Calculated properties

Al₂CS (space group R3m), N-for-C substitution, -2% biaxial strain in the (0001) plane (indexed on the ordered cell), 1 in 7 by r²SCAN (remark: doubtful: it includes the strain energy of another functional's geometry) → ΔE_sub -1.74 eV
In₂Ga₃AlSb₆ (space group P3m1), S-for-Sb substitution (site 6 of 6), 1 out of 18 by MACE-MPA-0 (machine-learned potential) → ΔE_sub -0.30 eV
cesium hexabromoselenate(IV) (Cs₂SeBr₆) (space group Fm-3m), Ba-for-Cs substitution, 1 out of 8 by PBEsol (remark: doubtful) → ΔE_sub -1.71 eV
Ti₈Si₇Ge (space group C2/m), Ga-for-Si substitution (site 2 of 5), 1 out of 14 by PBEsol → ΔE_sub 0.24 eV
w-boron nitride, O-for-N substitution, 1 out of 18 by SevenNet-l3i5 (machine-learned potential) → ΔE_sub -0.86 eV
PbGe (space group F-43m), P-for-Ge substitution, 1 out of 16 by MACE-MPA-0 (machine-learned potential) → ΔE_sub -0.24 eV
YSc₄InN₆ (space group Cm), Sn-for-Sc substitution (site 3 of 4), 1 out of 8 by revTPSS (remark: doubtful: it includes the strain energy of another functional's geometry) → ΔE_sub 4.97 eV
perovskite KMgF3 (space group Pm-3m), Al substituting for Mg, 1 in 7 by r²SCAN (remark: doubtful: it includes the strain energy of another functional's geometry) → ΔE_sub 4.29 eV
HfRh3 (space group Pm-3m), Ti substituting for Hf, 1 in 8 by MACE-MPA-0 (machine-learned potential) → ΔE_sub 0.58 eV
TaSiC2 (space group R3m), N substituting for C (next to 3 Si and 1 Ta), 1 in 14 by PET-OMAD-S (machine-learned potential) → ΔE_sub -1.51 eV
SnWS₃Se (space group P3m1), Br-for-Se substitution, 1 out of 4 by r²SCAN+D3(BJ) → ΔE_sub 1.05 eV
Ru2Cu3Al5 (space group P4/mmm), Sn substituting for Al (next to 6 Al and 8 Ru), 1 in 20 by PET-OMat-S (machine-learned potential) → ΔE_sub 1.26 eV
InGaO3 (space group P63/mmc), N substituting for O (3-fold site), 1 in 18 by PBE → ΔE_sub 4.14 eV
HfZrC₂ (space group R-3m), Ge-for-C substitution, 1 out of 32 by r²SCAN → ΔE_sub 3.13 eV
Ni3Al2 (space group P4/mmm), Cu substituting for Ni (next to 4 Al and 10 Ni), 1 in 24 by PBEsol → ΔE_sub 0.33 eV
GeSi₇ (space group R3), As-for-Ge substitution, 1 out of 4 by PET-OMat-S (machine-learned potential) → ΔE_sub -0.03 eV